DFT results

Formula; Space group; System; Method; Remark; Result
cubic OsAl; Pm-3m, No. 221; osmium vacancy; r²SCAN + transition-state theory with r²SCAN vibrations; "this method missed its lab check on diffusion in compounds; uses lower magnetic states in which it wasn't relaxed"; log₁₀ of the defect's own diffusivity (cm²/s, not multiplied by defect concentration) at 300 °C -27.6
intralayer S interstitial in freestanding monolayer 2H-WS2 under 4% biaxial tensile strain; -; -; hybrid DFT (HSE06); "the same atoms are lower as another defect; such sites, shapes and spins missed their lab check"; "spin magnetic moment per supercell, charge state +1 1 μ_B; spin magnetic moment per supercell, charge state 0 0.0 μ_B; spin magnetic moment per supercell, charge state -1 1 μ_B; spin magnetic moment per supercell, charge state -2 0.0 μ_B"
bare TiN(100) surface relative to an amorphous Si3N4 surface with NH2 and NH densities of 4.3 and 4.3 nm⁻²; -; "initial uptake of bis(ethylcyclopentadienyl)ruthenium after the inhibitor dichlorodimethylsilane (100 Pa; a layer with a one-molecule gap in each cell wherever it stays), under 10 Pa of precursor"; transition-state theory on r²SCAN+rVV10 (no better than guessing on published processes); "this method missed its lab check on sticking probabilities; first steps on ideal surfaces, not a film's selectivity; one patch of a glass that a learned potential made; the slab has a lower form; this approach missed its lab check on selectivity; uptake on TiN(100) may be too high"; decimal log of the ratio of uptake rates on TiN(100) and on Si3N4 at 150 °C 26.6
hydroxylated α-Al2O3(0001), with 15.3 bridging OH per nm²; -; "surface O atom (bonded to H and Al, and to W of the adsorbate; donating 2 H bonds to O; 0.3 Å above the adsorbate-free surface's top heavy atom) beside intact adsorbed WOF4, coverage 0.73 per nm²"; r²SCAN ΔSCF on r²SCAN+rVV10 geometries; its lab check passed, but had no case like this; "O 1s BE (vs. E_vac of the adsorbate-free surface, one-point calibration to experiment) 536.06 eV; O 1s core-level shift with respect to the substrate line 1.82 eV; O 1s BE shift from the substrate line (initial-state part only) 1.56 eV; relaxation contribution to the O 1s chemical shift with respect to the substrate peak 0.26 eV"
reaction CH* → C* + H* on Si-terminated C54-TiSi2(111); -; -; harmonic transition-state theory on rev-vdW-DF2; "this method missed its lab check on barriers; the surface itself rearranges"; log10 of the reverse rate constant in s⁻¹ at 300 °C, per site at unit coverages 5.2
amorphous 1:3:6 indium-gallium-zinc oxide; -; "Ga atom (neighbours O at 1.86, 1.90 and 1.91 Å; H at 1.59 Å; nearest metal Zn at 2.90 Å; 1.59 Å from the defect) at an O vacancy holding two H (charge +2; as one H on metal and a hydroxyl; the missing O was bonded to 1 Ga and 3 Zn; nearest metals Ga at 1.8 Å, Zn at 2.1 Å, Zn at 2.3 Å, Zn at 2.8 Å and Zn at 3.3 Å)"; HSE06 ΔSCF on r²SCAN geometries; "not checked against measurements; a learned potential made the glass; the structure isn't a minimum in HSE06; without the cell's charged background, about 0.2 eV higher per unit of positive charge"; Ga 2p XPS binding energy shift vs. the mean over Ga atoms in the defect-free film 0.42 eV
F/Si(100), coverage 16.9 F nm⁻², adsorbed on the clean p(2×2) buckled-dimer reconstruction; -; 1.18 nm² supercell; r²SCAN+rVV10; a rebuilt layer, which a real surface needn't reach; n_bb,broken per simulation cell 8
aluminum arsenide; -; cobalt replacing aluminum, total magnetic moment 2 μB for q = 0 and 3 μB for q = -1; HISS; "from an extrapolated curve; such barriers missed their lab check, and real ones can be far lower"; "classical thermal barrier for hole capture from the 1D configuration-coordinate model, starting charge state -1 0.04 eV; Marcus barrier for hole capture in charge state -1 0.02 eV"
the gas-phase dissociation Nb(NH2)⁻ → Nb + NH2⁻; -; -; ωB97M-V//ωB97X-D3(BJ); not checked against measurements; ΔE_diss(0 K) 3.75 eV
hexagonal molybdenum phosphide; P-6m2, No. 187; substrate-free layer, 1.11 nm thick, parallel to the (0001) plane, thickness 7 atomic layers, two Mo-terminated surfaces, plus an ordered top-side N adlayer, areal density 5.5 at./nm², T = 300 K, I ∥ [11-20]; PBEsol on rescaled r²SCAN geometries; not checked against measurements; "ballistic conductance per unit width at E − E_F = -0.2 eV 7.55 G₀/nm; ballistic conductance per unit width at E − E_F = -0.1 eV 7.10 G₀/nm; ballistic conductance per unit width at E − E_F = +0.1 eV 6.27 G₀/nm; ballistic conductance per unit width at E − E_F = +0.2 eV 5.30 G₀/nm"
amorphous 3:2:1 indium-gallium-zinc oxide; -; "O atom (bonded to 2 In, 1 Ga and 1 Zn; 3.71 Å from the defect) at interstitial H (charge -1; as a hydroxyl; nearest metals Zn at 2.5 Å, Ga at 2.5 Å, In at 2.7 Å, In at 2.8 Å and Ga at 3.0 Å)"; LAK on r²SCAN geometries; "such values missed their lab check; a learned potential made the glass; metals trap two of the electrons, and in HSE06 such forms are almost never as stable as charge +1"; ¹⁷O NMR quadrupolar coupling parameter C_Q -2.61 MHz
clean AlAs (110); -; neutral Zn atom on Al's site, 1.36 nm² supercell; HSE06-D3(BJ)//r²SCAN+rVV10; "r2SCAN+rVV10 missed its lab check; its electronic state is in doubt; may include the trapping of the dopant's carrier"; "segregation energy from the sixth atomic layer to the top atomic layer, negative if favourable -0.84 eV; ΔE_seg(L6→L2), negative for favourable segregation -0.28 eV; E_seg (layer 6 → layer 3), negative if favorable -0.07 eV; segregation energy from layer 6 to layer 4, negative if favorable -0.02 eV"
gaseous IrHCl3⁺; -; singlet, cation of: trichlorohydridoiridium; B2GP-PLYP-D3(BJ)//ωB97X-D3(BJ); -; singlet-to-triplet electronic energy change 0.73 eV
α-cristobalite SiO2(101) slab with single (Q3) silanols at a coverage of 4.9 nm⁻²; -; Nb atom (bonded to 5 O, and to O of the surface) of intact adsorbed Nb(OEt)5, adsorbed at an areal density of 0.61/nm²; PBEsol ΔSCF on r²SCAN+rVV10 geometries; "not checked against measurements; less sure for a transition metal in a compound"; core-level Nb 3d5/2 binding-energy shift (relative to Nb bonded to 5 O in gaseous Nb(OEt)5) 0.02 eV
Σ5 (201) twin boundary in B20 CoSi; -; -; DFT (r2SCAN); "not checked against measurements; r2SCAN probably overstates its magnetism"; ideal work of separation 3.29 J m-2
bare (110) face of NiAl; -; Ti atom (bonded to 4 Br, and to Ni of the surface) of intact adsorbed TiBr4, adsorbed at an areal density of 1.08/nm²; r²SCAN on r²SCAN+rVV10 geometries; -; "ground-state Bader charge of Ti 1.62 e; Q_Bader of Ti (final state, incl. core-hole charge) 1.24 e; change in adsorbate Bader electron population from the ground state to the core-hole state (overestimates electron transfer) 1.26"